First-principles data

Q: What does ωB97M-V/SMD//B3LYP-D4 with no outer waters give for the uncharged aqueous species [Co(C3H2O4)(H2O)4] (octahedral, quartet, ligand bound by 2 carboxyl O; ligand, in any protonation state: malonate)?
A: The net atomic charge of cobalt from intrinsic atomic orbitals is 1.42 e, the intrinsic atomic orbital charge on the malonate ligand is -1.74 e, the mean IAO partial charge on the H₂O ligands is 0.08 e, the IAO charge on the most positive H is 0.432 e and the electron spin population at the cobalt centre is 2.79.

Q: What does ωB97M-V/SMD//B3LYP-D4 with no outer waters give for aqueous [Co(C6H4N3)(H2O)5]²⁺ (octahedral, quintet, ligand bound by 1 ring N; ligand, in any protonation state: benzotriazole) (remark: a ligand is largely a radical, so the oxidation state is only formal)?
A: The net atomic charge of cobalt from intrinsic atomic orbitals is 1.42 e, the intrinsic atomic orbital charge on the benzotriazole ligand is 0.16 e, the mean IAO partial charge on the H₂O ligands is 0.08 e, the IAO charge on the most positive H is 0.436 e and the electron spin population at the cobalt centre is 2.79.

Task: estimate the ωB97M-V/SMD//B3LYP-D4 with no outer waters result for [Co(C5H7O2)(H2O)4]⁺ in aqueous solution (octahedral, quartet, ligand bound by 2 carbonyl O; ligand, in any protonation state: acetylacetonate).
Answer: net atomic charge of cobalt from intrinsic atomic orbitals 1.41 e, intrinsic atomic orbital charge on the acetylacetonate ligand -0.74 e, mean IAO partial charge on the H₂O ligands 0.08 e, IAO charge on the most positive H 0.432 e and electron spin population at the cobalt centre 2.78

Q: What does ωB97M-V/SMD//B3LYP-D4 with no outer waters give for [Co(CHN4)(H2O)5]⁺ in aqueous solution (octahedral, quartet, ligand bound by 1 ring N; ligand, in any protonation state: tetrazolate)?
A: The net atomic charge of cobalt from intrinsic atomic orbitals is 1.42 e, the intrinsic atomic orbital charge on the tetrazolate ligand is -0.80 e, the mean IAO partial charge on the H₂O ligands is 0.08 e, the IAO charge on the most positive H is 0.436 e and the electron spin population at the cobalt centre is 2.79.

Q: What does ωB97M-V/SMD//B3LYP-D4 with no outer waters give for [Co(NCS)(H2O)5]⁺ in aqueous solution (octahedral, quartet, ligand bound by 1 N; ligand, in any protonation state: thiocyanate)?
A: The net atomic charge of cobalt from intrinsic atomic orbitals is 1.43 e, the IAO charge on the NCS ligand is -0.85 e, the mean IAO partial charge on the H₂O ligands is 0.09 e, the IAO charge on the most positive H is 0.434 e and the electron spin population at the cobalt centre is 2.80.

Q: What does ωB97M-V/SMD//B3LYP-D4 with no outer waters give for the [CoF(H2O)5]²⁺ complex in water (octahedrally coordinated, singlet spin state)?
A: The net atomic charge of cobalt from intrinsic atomic orbitals is 1.55 e, the Knizia IAO charge on the ligated F atom is -0.66 e, the mean IAO partial charge on the H₂O ligands is 0.22 e and the IAO charge on the most positive H is 0.456 e.

Q: What does ωB97M-V/SMD//B3LYP-D4 with no outer waters give for [Co(OH)(H2O)5]⁺ in aqueous solution (quartet state, octahedral geometry)?
A: The net atomic charge of cobalt from intrinsic atomic orbitals is 1.40 e, the mean IAO partial charge on the H₂O ligands is 0.08 e, the net charge of the coordinated OH group in the intrinsic atomic orbital basis is -0.78 e, the IAO charge on the most positive H is 0.432 e and the electron spin population at the cobalt centre is 2.77.